Simulation summary

NiAl [Pm-3m] (in hydrostatic tension) was studied in r²SCAN (remark: not checked against measurements; approximate; only a few wavevectors were tested), where its true stress at the onset of the first instability (soft phonon mode) equals 26.7 GPa and its mean engineering linear strain ε_c at which the lattice first becomes unstable equals 9.6 %.